Relaxed structures from a DFT study of these cases:
- bis(cyclopentadienyl)dimethylhafnium adsorbed on a full inhibitor layer of butanal (bound by butanal → C4H7O* + ½ H2; 3.8 per nm²) on bare Ru(0001)
- the reaction [C4H7O]* + HfCp2Me2 → Me* + [C4H7O]Hf(C5H5)2Me* (HfCp2Me2 = bis(cyclopentadienyl)dimethylhafnium) at a full inhibitor layer of butanal (bound by butanal → C4H7O* + ½ H2; 3.8 per nm²) on bare Ru(0001)
- the reaction HfCp2Me2 → C12H15Hf* + H* (by C-H scission; HfCp2Me2 = bis(cyclopentadienyl)dimethylhafnium) at a full inhibitor layer of butanal (bound by butanal → C4H7O* + ½ H2; 3.8 per nm²) on bare Ru(0001)
- bis(cyclopentadienyl)dimethylhafnium adsorbed on a full inhibitor layer of butanal (bound by butanal → C4H7O* + ½ H2; 3.8 per nm²), less one molecule per cell, on bare Ru(0001)
- the reaction [C4H7O]* + HfCp2Me2 → Me* + [C4H7O]Hf(C5H5)2Me* (HfCp2Me2 = bis(cyclopentadienyl)dimethylhafnium) at a full inhibitor layer of butanal (bound by butanal → C4H7O* + ½ H2; 3.8 per nm²), less one molecule per cell, on bare Ru(0001)
- the reaction HfCp2Me2 → C12H15Hf* + H* (by C-H scission; HfCp2Me2 = bis(cyclopentadienyl)dimethylhafnium) at a full inhibitor layer of butanal (bound by butanal → C4H7O* + ½ H2; 3.8 per nm²), less one molecule per cell, on bare Ru(0001)

They can include metastable forms and reference structures, such as a clean host or a free molecule. Learned potentials proposed many of the starting structures, and made any amorphous part.

A slab (C20H35O5Ru100), relaxed in r2SCAN+rVV10 with the first 50 atoms held:
160
Lattice="13.485 0 0 -6.7425 11.6784 0 0 0 25" pbc="T T F"
Ru 0 1.557 6
Ru 2.697 1.557 6
Ru 5.394 1.557 6
Ru 8.091 1.557 6
Ru 10.788 1.557 6
Ru -1.349 3.893 6
Ru 1.348 3.893 6
Ru 4.045 3.893 6
Ru 6.742 3.893 6
Ru 9.439 3.893 6
Ru -2.697 6.229 6
Ru 0 6.229 6
Ru 2.697 6.229 6
Ru 5.394 6.229 6
Ru 8.091 6.229 6
Ru -4.046 8.564 6
Ru -1.349 8.564 6
Ru 1.348 8.564 6
Ru 4.045 8.564 6
Ru 6.742 8.564 6
Ru -5.394 10.9 6
Ru -2.697 10.9 6
Ru 0 10.9 6
Ru 2.697 10.9 6
Ru 5.394 10.9 6
Ru 1.348 0.779 8.126
Ru 4.045 0.779 8.126
Ru 6.742 0.779 8.126
Ru 9.439 0.779 8.126
Ru 12.136 0.779 8.126
Ru 0 3.114 8.126
Ru 2.697 3.114 8.126
Ru 5.394 3.114 8.126
Ru 8.091 3.114 8.126
Ru 10.788 3.114 8.126
Ru -1.349 5.45 8.126
Ru 1.348 5.45 8.126
Ru 4.045 5.45 8.126
Ru 6.742 5.45 8.126
Ru 9.439 5.45 8.126
Ru -2.697 7.786 8.126
Ru 0 7.786 8.126
Ru 2.697 7.786 8.126
Ru 5.394 7.786 8.126
Ru 8.091 7.786 8.126
Ru -4.046 10.121 8.126
Ru -1.349 10.121 8.126
Ru 1.348 10.121 8.126
Ru 4.045 10.121 8.126
Ru 6.742 10.121 8.126
Ru 5.385 1.561 10.239
Ru 10.779 1.556 10.239
Ru 1.346 3.891 10.235
Ru -2.708 6.234 10.245
Ru 0.009 6.215 10.234
Ru 2.685 6.236 10.249
Ru 5.405 6.218 10.224
Ru -1.357 8.56 10.23
Ru 4.043 8.567 10.246
Ru 6.756 8.557 10.234
Ru 0 10.889 10.243
Ru 5.388 10.886 10.246
Ru 2.697 1.542 10.263
Ru 0 1.56 10.26
Ru 8.096 1.55 10.251
Ru -1.355 3.885 10.271
Ru 4.05 3.881 10.256
Ru 6.733 3.894 10.256
Ru 9.444 3.889 10.251
Ru 8.083 6.237 10.257
Ru -4.059 8.567 10.268
Ru 1.356 8.556 10.253
Ru -5.396 10.889 10.274
Ru -2.712 10.904 10.271
Ru 2.684 10.902 10.297
Ru 1.34 0.734 12.293
Ru 6.74 0.773 12.283
Ru 12.138 0.783 12.273
Ru 2.695 3.096 12.291
Ru 5.411 3.116 12.328
Ru 10.772 3.114 12.327
Ru 8.087 3.157 12.275
Ru -1.373 5.449 12.282
Ru 1.37 5.439 12.312
Ru 4.067 5.446 12.268
Ru 6.779 5.454 12.285
Ru 9.393 5.47 12.282
Ru -0.041 7.739 12.327
Ru -2.708 7.796 12.32
Ru 2.727 7.791 12.303
Ru 8.108 7.767 12.307
Ru -4.074 10.1 12.308
Ru -1.306 10.109 12.277
Ru 1.282 10.107 12.326
Ru 4.1 10.121 12.303
Ru 6.692 10.123 12.341
Ru 4.025 0.758 12.406
Ru 9.403 0.779 12.39
Ru 0.021 3.073 12.366
Ru 5.372 7.739 12.352
O -0.163 9.798 14.122
O 5.319 9.896 14.127
C 5.332 1.409 14.244
H 2.377 3.276 14.214
C 1.334 3.778 14.183
C -1.242 7.604 14.202
H -2.219 8.188 14.216
H 6.257 0.753 14.313
O 5.52 2.717 14.33
O 10.549 2.94 14.347
O 1.35 5.083 14.336
H -1.441 5.383 14.3
C 4.345 7.649 14.28
H 3.337 8.146 14.318
C 10.439 1.628 14.351
H 3.996 5.488 14.427
C -0.106 8.468 14.371
C 5.44 8.57 14.376
H 11.377 1.044 14.491
C 0.256 2.91 14.545
C 4.089 0.808 14.613
C 9.221 0.936 14.596
H 1.412 1.083 14.551
H 8.401 1.617 14.841
H -2.123 10.432 14.933
H 3.402 1.57 14.976
H -0.601 3.402 15.003
C -1.339 6.295 14.957
C 4.409 6.336 15.027
H 0.709 8.145 15.021
H 6.312 8.289 14.969
H -0.246 0.873 15.066
C 0.599 1.562 15.137
H 3.383 10.755 15.144
H 5.458 6.073 15.202
H 1.624 10.742 15.194
H -3.47 6.396 15.32
H -3.792 10.825 15.306
C -2.76 11.193 15.38
C 2.505 11.348 15.418
H -0.401 6.103 15.483
C -2.544 6.26 15.889
H 2.561 6.556 16.128
C 3.617 6.368 16.33
H -2.607 5.304 16.408
C 1.045 1.67 16.595
H -2.475 7.062 16.628
H 1.921 2.316 16.693
C -2.364 11.372 16.848
H 3.693 5.414 16.854
H -1.311 11.653 16.925
C 2.541 11.668 16.915
H 1.292 0.689 17.005
H 3.998 7.156 16.985
H 8.417 0.586 17.211
H 10.181 0.559 17.17
H 0.246 2.102 17.203
H 3.788 0.476 17.33
H -2.509 10.444 17.405
H 2.54 10.752 17.509

A slab (C32H51HfO5Ru100), relaxed in r2SCAN+rVV10 with the first 50 atoms held:
189
Lattice="13.485 0 0 -6.7425 11.6784 0 0 0 27.5" pbc="T T F"
Ru 0 1.557 6
Ru 2.697 1.557 6
Ru 5.394 1.557 6
Ru 8.091 1.557 6
Ru 10.788 1.557 6
Ru -1.349 3.893 6
Ru 1.348 3.893 6
Ru 4.045 3.893 6
Ru 6.742 3.893 6
Ru 9.439 3.893 6
Ru -2.697 6.229 6
Ru 0 6.229 6
Ru 2.697 6.229 6
Ru 5.394 6.229 6
Ru 8.091 6.229 6
Ru -4.046 8.564 6
Ru -1.349 8.564 6
Ru 1.348 8.564 6
Ru 4.045 8.564 6
Ru 6.742 8.564 6
Ru -5.394 10.9 6
Ru -2.697 10.9 6
Ru 0 10.9 6
Ru 2.697 10.9 6
Ru 5.394 10.9 6
Ru 1.348 0.779 8.126
Ru 4.045 0.779 8.126
Ru 6.742 0.779 8.126
Ru 9.439 0.779 8.126
Ru 12.136 0.779 8.126
Ru 0 3.114 8.126
Ru 2.697 3.114 8.126
Ru 5.394 3.114 8.126
Ru 8.091 3.114 8.126
Ru 10.788 3.114 8.126
Ru -1.349 5.45 8.126
Ru 1.348 5.45 8.126
Ru 4.045 5.45 8.126
Ru 6.742 5.45 8.126
Ru 9.439 5.45 8.126
Ru -2.697 7.786 8.126
Ru 0 7.786 8.126
Ru 2.697 7.786 8.126
Ru 5.394 7.786 8.126
Ru 8.091 7.786 8.126
Ru -4.046 10.121 8.126
Ru -1.349 10.121 8.126
Ru 1.348 10.121 8.126
Ru 4.045 10.121 8.126
Ru 6.742 10.121 8.126
Ru 5.408 1.545 10.233
Ru 2.682 1.561 10.23
Ru 8.078 1.552 10.225
Ru 10.785 1.572 10.225
Ru 4.041 3.882 10.238
Ru 2.688 6.234 10.246
Ru 5.397 6.221 10.236
Ru -1.357 8.555 10.244
Ru 1.349 8.561 10.247
Ru 4.051 8.565 10.234
Ru 6.761 8.55 10.245
Ru -2.696 10.877 10.232
Ru -0.012 10.9 10.232
Ru 2.695 10.907 10.241
Ru 5.397 10.893 10.229
Ru 0 1.565 10.277
Ru -1.349 3.888 10.272
Ru 1.344 3.89 10.262
Ru 6.742 3.877 10.289
Ru 9.436 3.877 10.263
Ru -2.703 6.244 10.284
Ru -0.001 6.225 10.252
Ru 8.08 6.236 10.262
Ru -4.049 8.546 10.276
Ru -5.405 10.895 10.266
Ru 4.108 10.144 12.248
Ru 3.98 0.73 12.316
Ru 1.351 0.766 12.299
Ru 6.757 0.769 12.281
Ru 9.411 0.751 12.339
Ru 12.14 0.783 12.269
Ru 2.753 3.119 12.296
Ru 5.298 3.079 12.339
Ru 10.783 3.068 12.34
Ru -1.354 5.445 12.28
Ru 1.34 5.464 12.305
Ru 4.04 5.46 12.254
Ru 6.721 5.467 12.329
Ru 9.425 5.469 12.325
Ru 0.036 7.786 12.299
Ru 2.722 7.803 12.294
Ru 8.095 7.785 12.311
Ru -4.07 10.09 12.292
Ru 1.372 10.147 12.264
Ru 6.69 10.119 12.335
Ru -1.306 10.152 12.295
Ru -0.008 3.116 12.411
Ru 8.057 3.16 12.406
Ru -2.664 7.759 12.433
Ru 5.36 7.758 12.384
H 6.733 2.33 13.312
O 3.985 2.805 14.131
C 8.023 4.427 14.053
H -0.066 8.2 14.146
H 3.186 8.395 14.146
C -1.124 8.715 14.132
O 5.242 9.986 14.084
C 2.884 0.613 14.248
C 4.144 7.793 14.24
H 1.915 1.169 14.264
C 10.413 1.247 14.271
O 10.542 2.571 14.331
O 1.208 5.362 14.332
O -1.09 10.008 14.331
H -4.003 10.078 14.302
H 11.344 0.645 14.415
C 4.033 1.462 14.353
C 1.092 4.055 14.436
C 5.288 8.657 14.366
H 1.695 10.222 14.399
C 9.165 0.599 14.518
C -0.146 3.397 14.633
H 10.167 4.71 14.61
C 6.859 5.106 14.637
C 9.169 5.117 14.629
H 3.563 5.733 14.649
C -2.155 7.83 14.604
H 2.015 3.515 14.677
H 5.861 4.686 14.675
H 8.38 1.287 14.813
H -0.98 4.086 14.758
H 4.878 1.12 14.949
H -0.744 6.242 14.874
H 6.091 8.383 15.046
C -3.893 10.97 14.983
H -2.966 8.364 15.1
C 2.281 10.886 15.087
H 0.261 1.332 15.181
C 3.944 6.622 15.181
H 3.263 10.417 15.168
H 6.686 1.986 15.374
C -1.586 6.686 15.415
H -2.919 10.794 15.444
C 7.324 6.18 15.47
C 8.713 6.187 15.467
H -6.002 10.885 15.475
C -0.195 2.229 15.601
H -2.311 5.897 15.576
H 4.892 6.336 15.627
H 12.245 1.978 15.765
H 1.984 7.248 15.846
H 9.333 6.87 16.026
C -5.033 10.845 15.982
H 6.715 6.841 16.061
C 2.948 6.979 16.281
H 0.516 11.216 16.294
C 6.626 2.439 16.366
H 5.639 2.92 16.416
C 1.533 10.841 16.415
H 11.195 3.93 16.471
H -4.971 9.89 16.511
Hf 8.045 4.126 16.693
H -0.306 7.931 16.659
H -4.995 11.647 16.722
C -1.083 7.172 16.776
H 1.475 9.814 16.783
H 9.936 1.627 16.862
C 0.451 2.563 16.947
H 1.531 2.702 16.852
H 3.318 7.823 16.871
H 2.786 6.132 16.95
H 6.646 1.639 17.109
C 10.465 3.746 17.241
H 2.036 11.443 17.176
H 0.034 3.486 17.36
H -0.663 6.346 17.357
H -1.891 7.625 17.359
C 9.805 2.518 17.455
H 5.613 5.334 17.489
H 0.273 1.767 17.673
C 6.536 5.114 18.035
C 9.981 4.676 18.19
H -3.197 5.707 18.284
H 6.868 6.044 18.509
C 8.924 2.68 18.551
H 6.271 4.419 18.839
H 8.264 1.926 18.951
C 9.036 4.01 19.007
H 8.486 4.45 19.823

A slab (C32H51HfO5Ru100), relaxed in r2SCAN+rVV10 with the first 50 atoms held:
189
Lattice="13.485 0 0 -6.7425 11.6784 0 0 0 27.5" pbc="T T F"
Ru 0 1.557 6
Ru 2.697 1.557 6
Ru 5.394 1.557 6
Ru 8.091 1.557 6
Ru 10.788 1.557 6
Ru -1.349 3.893 6
Ru 1.348 3.893 6
Ru 4.045 3.893 6
Ru 6.742 3.893 6
Ru 9.439 3.893 6
Ru -2.697 6.229 6
Ru 0 6.229 6
Ru 2.697 6.229 6
Ru 5.394 6.229 6
Ru 8.091 6.229 6
Ru -4.046 8.564 6
Ru -1.349 8.564 6
Ru 1.348 8.564 6
Ru 4.045 8.564 6
Ru 6.742 8.564 6
Ru -5.394 10.9 6
Ru -2.697 10.9 6
Ru 0 10.9 6
Ru 2.697 10.9 6
Ru 5.394 10.9 6
Ru 1.348 0.779 8.126
Ru 4.045 0.779 8.126
Ru 6.742 0.779 8.126
Ru 9.439 0.779 8.126
Ru 12.136 0.779 8.126
Ru 0 3.114 8.126
Ru 2.697 3.114 8.126
Ru 5.394 3.114 8.126
Ru 8.091 3.114 8.126
Ru 10.788 3.114 8.126
Ru -1.349 5.45 8.126
Ru 1.348 5.45 8.126
Ru 4.045 5.45 8.126
Ru 6.742 5.45 8.126
Ru 9.439 5.45 8.126
Ru -2.697 7.786 8.126
Ru 0 7.786 8.126
Ru 2.697 7.786 8.126
Ru 5.394 7.786 8.126
Ru 8.091 7.786 8.126
Ru -4.046 10.121 8.126
Ru -1.349 10.121 8.126
Ru 1.348 10.121 8.126
Ru 4.045 10.121 8.126
Ru 6.742 10.121 8.126
Ru 8.086 1.548 10.233
Ru 2.687 1.556 10.238
Ru 5.403 1.551 10.23
Ru 10.776 1.567 10.226
Ru 4.046 3.881 10.236
Ru 9.436 3.878 10.249
Ru -0.001 6.221 10.233
Ru 2.678 6.235 10.246
Ru 5.399 6.22 10.238
Ru -1.349 8.558 10.246
Ru 1.346 8.556 10.245
Ru 4.047 8.567 10.242
Ru 6.756 8.551 10.243
Ru -2.713 10.886 10.236
Ru -0.011 10.894 10.214
Ru 5.395 10.889 10.232
Ru 0.003 1.559 10.278
Ru -1.345 3.884 10.266
Ru 1.349 3.886 10.259
Ru 6.748 3.881 10.286
Ru -2.697 6.236 10.264
Ru 8.078 6.237 10.254
Ru -4.063 8.556 10.281
Ru -5.401 10.893 10.27
Ru 2.686 10.903 10.272
Ru 3.979 0.726 12.343
Ru 1.347 0.763 12.296
Ru 6.75 0.785 12.269
Ru 12.131 0.779 12.274
Ru 2.752 3.113 12.306
Ru 5.307 3.09 12.33
Ru 10.795 3.08 12.32
Ru -1.357 5.448 12.268
Ru 1.351 5.46 12.301
Ru 4.035 5.465 12.252
Ru 6.738 5.474 12.325
Ru 9.442 5.469 12.306
Ru -2.699 7.802 12.32
Ru 2.718 7.799 12.289
Ru 8.091 7.793 12.309
Ru -4.07 10.088 12.299
Ru 1.269 10.138 12.297
Ru 4.098 10.139 12.26
Ru 6.689 10.12 12.342
Ru -1.306 10.158 12.263
Ru 9.412 0.748 12.381
Ru 0.01 3.107 12.403
Ru 8.08 3.164 12.409
Ru -0.074 7.759 12.396
Ru 5.344 7.753 12.383
H 6.767 2.339 13.308
C 8.157 4.443 14.05
O 5.264 9.979 14.087
O -0.115 10.081 14.052
C 10.582 1.322 14.217
O 4.14 2.851 14.154
H 3.199 8.341 14.174
H 11.549 0.734 14.293
O 10.684 2.643 14.311
O 1.327 5.312 14.316
C 4.177 7.775 14.255
H -2.099 8.405 14.315
C 0.002 8.757 14.338
C 3.13 0.629 14.389
H 2.139 1.104 14.444
C 4.239 1.514 14.372
C 1.194 4 14.382
C -1.117 7.871 14.373
C 5.308 8.655 14.37
C 9.383 0.657 14.605
C -0.048 3.359 14.62
H 2.112 3.445 14.607
H 10.318 4.726 14.609
C 7.01 5.149 14.629
C 9.323 5.141 14.595
H 3.673 5.691 14.639
H -4.029 10.189 14.614
H 6.015 4.725 14.702
H -0.863 4.062 14.785
H 3.132 10.255 14.821
H 5.16 1.186 14.856
H 8.631 1.371 14.923
H 6.125 8.375 15.029
H 0.869 8.506 14.953
H 0.381 1.29 15.159
C 4.056 6.577 15.173
H -2.449 10.709 15.195
C -3.502 11.007 15.15
H 6.781 2.214 15.322
H -1.857 6.067 15.253
H -0.132 6.293 15.424
C 7.495 6.251 15.419
C 8.885 6.25 15.394
H 1.55 10.721 15.417
C 2.595 11.031 15.361
H 5.04 6.313 15.545
C -1.089 6.816 15.452
C -0.071 2.189 15.589
H -1.111 1.932 15.777
H -3.956 6.953 15.903
H 6.895 6.934 15.997
H 2.122 7.087 16.007
C 6.988 2.369 16.382
C 3.131 6.857 16.353
H -5.169 11.335 16.503
C -4.102 11.108 16.551
Hf 8.205 4.217 16.692
H -2.126 4.517 16.661
H 4.229 11.423 16.746
H 7.335 1.423 16.803
H 1.673 2.696 16.801
C -1.303 7.446 16.83
C 3.178 11.121 16.772
H 10.427 2.038 16.882
C 0.598 2.536 16.921
H 6.026 2.609 16.858
H 3.505 7.702 16.939
H -2.255 7.983 16.89
H 3.066 5.986 17.008
H -0.514 8.171 17.043
H 3.13 0.223 17.121
H -3.98 10.17 17.097
H 0.171 3.451 17.339
H 5.678 5.293 17.33
H 3.123 10.148 17.267
H 9.372 0.157 17.389
C 10.619 4.19 17.374
C 10.139 2.871 17.501
H -1.284 6.691 17.618
H 0.455 1.737 17.652
C 6.581 5.153 17.934
C 9.947 4.997 18.321
H 6.829 6.119 18.386
C 9.184 2.852 18.546
H -3.408 6.058 18.466
H 6.314 4.475 18.751
H 8.626 1.992 18.882
C 9.07 4.163 19.054
H 8.417 4.483 19.849

A slab (C20H35O5Ru100), relaxed in r2SCAN+rVV10 with the first 50 atoms held:
160
Lattice="13.485 0 0 -6.7425 11.6784 0 0 0 25" pbc="T T F"
Ru 0 1.557 6
Ru 2.697 1.557 6
Ru 5.394 1.557 6
Ru 8.091 1.557 6
Ru 10.788 1.557 6
Ru -1.349 3.893 6
Ru 1.348 3.893 6
Ru 4.045 3.893 6
Ru 6.742 3.893 6
Ru 9.439 3.893 6
Ru -2.697 6.229 6
Ru 0 6.229 6
Ru 2.697 6.229 6
Ru 5.394 6.229 6
Ru 8.091 6.229 6
Ru -4.046 8.564 6
Ru -1.349 8.564 6
Ru 1.348 8.564 6
Ru 4.045 8.564 6
Ru 6.742 8.564 6
Ru -5.394 10.9 6
Ru -2.697 10.9 6
Ru 0 10.9 6
Ru 2.697 10.9 6
Ru 5.394 10.9 6
Ru 1.348 0.779 8.126
Ru 4.045 0.779 8.126
Ru 6.742 0.779 8.126
Ru 9.439 0.779 8.126
Ru 12.136 0.779 8.126
Ru 0 3.114 8.126
Ru 2.697 3.114 8.126
Ru 5.394 3.114 8.126
Ru 8.091 3.114 8.126
Ru 10.788 3.114 8.126
Ru -1.349 5.45 8.126
Ru 1.348 5.45 8.126
Ru 4.045 5.45 8.126
Ru 6.742 5.45 8.126
Ru 9.439 5.45 8.126
Ru -2.697 7.786 8.126
Ru 0 7.786 8.126
Ru 2.697 7.786 8.126
Ru 5.394 7.786 8.126
Ru 8.091 7.786 8.126
Ru -4.046 10.121 8.126
Ru -1.349 10.121 8.126
Ru 1.348 10.121 8.126
Ru 4.045 10.121 8.126
Ru 6.742 10.121 8.126
Ru 5.384 1.561 10.238
Ru 10.779 1.555 10.239
Ru 1.346 3.892 10.234
Ru 9.444 3.889 10.25
Ru -2.707 6.235 10.243
Ru 0.01 6.214 10.233
Ru 2.686 6.236 10.249
Ru 5.405 6.218 10.224
Ru -1.357 8.56 10.231
Ru 4.043 8.568 10.245
Ru 6.757 8.557 10.234
Ru -0.001 10.89 10.243
Ru 5.388 10.885 10.247
Ru 2.698 1.542 10.262
Ru 0 1.558 10.26
Ru 8.097 1.551 10.252
Ru -1.355 3.885 10.271
Ru 4.049 3.881 10.257
Ru 6.733 3.894 10.256
Ru 8.082 6.236 10.256
Ru -4.059 8.566 10.268
Ru 1.356 8.556 10.254
Ru -5.396 10.889 10.275
Ru -2.712 10.903 10.271
Ru 2.684 10.901 10.297
Ru 1.34 0.732 12.293
Ru 6.738 0.775 12.283
Ru 12.138 0.781 12.274
Ru 2.693 3.094 12.293
Ru 5.411 3.116 12.328
Ru 10.77 3.113 12.328
Ru 8.088 3.157 12.275
Ru -1.373 5.448 12.28
Ru 1.37 5.438 12.311
Ru 4.068 5.445 12.268
Ru 6.78 5.453 12.285
Ru 9.395 5.469 12.281
Ru -0.041 7.737 12.329
Ru 5.372 7.737 12.35
Ru -2.709 7.792 12.322
Ru 2.727 7.79 12.303
Ru 8.109 7.765 12.307
Ru -4.074 10.099 12.309
Ru -1.305 10.111 12.278
Ru 1.282 10.108 12.325
Ru 4.1 10.119 12.304
Ru 6.693 10.122 12.342
Ru 4.025 0.757 12.407
Ru 9.402 0.777 12.391
Ru 0.022 3.071 12.366
O -0.161 9.802 14.12
O 5.32 9.893 14.128
C 5.327 1.414 14.245
H 2.381 3.269 14.21
C 1.339 3.776 14.182
C -1.244 7.612 14.206
H -2.219 8.198 14.22
H 6.254 0.76 14.312
C 10.44 1.623 14.349
O 5.511 2.721 14.331
O 10.552 2.935 14.348
O 1.361 5.079 14.336
H -1.482 5.399 14.3
C 4.348 7.644 14.279
H 3.34 8.14 14.319
H 3.995 5.484 14.428
C -0.106 8.472 14.372
C 5.442 8.567 14.375
H 11.377 1.037 14.49
C 0.256 2.913 14.546
C 4.086 0.809 14.614
C 9.22 0.934 14.596
H 1.402 1.08 14.57
H 8.403 1.617 14.843
H 3.395 1.569 14.975
H -0.597 3.413 15.002
C -1.339 6.303 14.959
C 4.415 6.33 15.025
H 0.709 8.15 15.024
H 6.316 8.286 14.964
H -2.099 10.445 14.957
H -0.261 0.883 15.071
C 0.588 1.567 15.146
H 3.375 10.749 15.143
H 5.464 6.065 15.192
H 1.616 10.746 15.201
H -3.78 10.812 15.301
H -3.456 6.434 15.381
C -2.756 11.198 15.388
C 2.502 11.347 15.42
H -0.389 6.091 15.454
C -2.518 6.284 15.924
H 2.576 6.559 16.141
C 3.633 6.364 16.334
H -2.58 5.328 16.445
C 1.017 1.679 16.61
H 1.896 2.319 16.715
H -2.418 7.085 16.661
H 3.708 5.409 16.856
C -2.388 11.4 16.86
C 2.548 11.67 16.915
H 5.4 0.025 16.952
H 1.252 0.698 17.026
H 4.022 7.149 16.987
H 8.426 0.589 17.215
H 10.189 0.561 17.165
H 0.213 2.119 17.206
H 3.74 0.497 17.323
H -2.523 10.476 17.427
H 2.549 10.755 17.512

A slab (C20H35O5Ru100), relaxed in r2SCAN+rVV10 with the first 50 atoms held:
160
Lattice="13.485 0 0 -6.7425 11.6784 0 0 0 25" pbc="T T F"
Ru 0 1.557 6
Ru 2.697 1.557 6
Ru 5.394 1.557 6
Ru 8.091 1.557 6
Ru 10.788 1.557 6
Ru -1.349 3.893 6
Ru 1.348 3.893 6
Ru 4.045 3.893 6
Ru 6.742 3.893 6
Ru 9.439 3.893 6
Ru -2.697 6.229 6
Ru 0 6.229 6
Ru 2.697 6.229 6
Ru 5.394 6.229 6
Ru 8.091 6.229 6
Ru -4.046 8.564 6
Ru -1.349 8.564 6
Ru 1.348 8.564 6
Ru 4.045 8.564 6
Ru 6.742 8.564 6
Ru -5.394 10.9 6
Ru -2.697 10.9 6
Ru 0 10.9 6
Ru 2.697 10.9 6
Ru 5.394 10.9 6
Ru 1.348 0.779 8.126
Ru 4.045 0.779 8.126
Ru 6.742 0.779 8.126
Ru 9.439 0.779 8.126
Ru 12.136 0.779 8.126
Ru 0 3.114 8.126
Ru 2.697 3.114 8.126
Ru 5.394 3.114 8.126
Ru 8.091 3.114 8.126
Ru 10.788 3.114 8.126
Ru -1.349 5.45 8.126
Ru 1.348 5.45 8.126
Ru 4.045 5.45 8.126
Ru 6.742 5.45 8.126
Ru 9.439 5.45 8.126
Ru -2.697 7.786 8.126
Ru 0 7.786 8.126
Ru 2.697 7.786 8.126
Ru 5.394 7.786 8.126
Ru 8.091 7.786 8.126
Ru -4.046 10.121 8.126
Ru -1.349 10.121 8.126
Ru 1.348 10.121 8.126
Ru 4.045 10.121 8.126
Ru 6.742 10.121 8.126
Ru 0.001 1.548 10.24
Ru 2.691 1.555 10.237
Ru 5.389 1.563 10.25
Ru 8.1 1.57 10.245
Ru 10.79 1.557 10.237
Ru -0.001 6.223 10.238
Ru 5.39 6.217 10.246
Ru 6.734 8.549 10.232
Ru -1.351 8.571 10.232
Ru 4.039 8.562 10.233
Ru -0.005 10.896 10.247
Ru -1.346 3.89 10.255
Ru 1.348 3.89 10.253
Ru 4.037 3.895 10.26
Ru 6.744 3.895 10.269
Ru 9.433 3.89 10.269
Ru -2.708 6.235 10.262
Ru 2.7 6.224 10.259
Ru 8.087 6.235 10.259
Ru -4.053 8.555 10.258
Ru 1.353 8.556 10.26
Ru -5.397 10.905 10.253
Ru -2.684 10.903 10.25
Ru 2.709 10.902 10.259
Ru 5.381 10.896 10.268
Ru 12.138 0.744 12.285
Ru 1.319 0.763 12.285
Ru 6.762 0.763 12.267
Ru 2.684 3.098 12.307
Ru 5.389 3.128 12.33
Ru 8.13 3.144 12.338
Ru 10.809 3.124 12.292
Ru -1.299 5.464 12.28
Ru 1.297 5.475 12.34
Ru 4.033 5.451 12.29
Ru 6.731 5.461 12.29
Ru 9.42 5.474 12.291
Ru 0.01 7.8 12.279
Ru 2.678 7.77 12.291
Ru 8.054 7.832 12.323
Ru -4.037 10.148 12.256
Ru -1.353 10.116 12.326
Ru 1.37 10.093 12.288
Ru 4.042 10.093 12.315
Ru 6.775 10.113 12.31
Ru 4.014 0.809 12.376
Ru 9.392 0.787 12.398
Ru -0.051 3.066 12.398
Ru -2.718 7.779 12.366
Ru 5.342 7.754 12.4
O -0.075 5.322 14.09
O 7.303 8.962 14.085
C 8.17 0.513 14.216
H 7.077 0.805 14.209
C 3.238 1.568 14.296
H 2.783 2.597 14.325
O 5.324 2.773 14.34
O 8.513 2.905 14.34
O -1.571 9.842 14.345
C -1.082 3.104 14.36
H -2.071 3.619 14.355
C 0.032 3.999 14.376
C 6.249 8.145 14.361
C -1.698 8.524 14.357
C 4.893 8.594 14.386
H 4.794 9.703 14.401
C 4.652 1.651 14.463
C 8.964 1.676 14.491
H -0.767 7.934 14.529
H 1.353 10.014 14.463
C -2.946 7.869 14.55
H 1.499 0.314 14.67
H 9.641 5.927 14.813
H -3.768 8.552 14.776
H 11.859 1.072 14.857
H 6.511 7.247 14.925
H 2.88 7.988 14.868
H 5.138 0.822 14.993
H 0.901 3.739 14.983
C 1.651 10.932 15.024
C 2.475 0.555 15.126
H 9.833 1.549 15.142
H -2.109 5.983 15.115
H -3.706 11.291 15.108
H 4.108 6.796 15.232
H 2.726 10.824 15.201
H -0.008 1.532 15.318
C -1.033 1.901 15.275
C -3.039 6.539 15.259
C 3.901 7.871 15.269
H -0.202 10.945 16.139
C 0.871 10.93 16.336
C 2.279 1.022 16.568
H 1.767 1.986 16.61
C 11.966 2.247 16.683
H 10.953 2.656 16.664
C -3.328 6.711 16.75
C 3.949 8.371 16.712
H 3.74 9.443 16.767
H 7.876 0.127 16.935
H 9.219 7.249 16.905
H 1.092 10.032 16.918
H 1.689 0.301 17.138
H 3.246 1.142 17.061
H -0.871 3.002 17.134
H 4.938 8.204 17.143
H 10.078 5.742 17.247
H -2.531 7.282 17.233
H 11.967 1.367 17.329
H 3.215 7.853 17.332
